Simulation summary

Task: estimate the r²SCAN result for SrCdBiSb (#62).
Answer: magnetic moment 0.00 μB per atom

Task: estimate the rev-vdW-DF2 result for LuIrC (#131).
Answer: magnetic moment 0.00 μB per atom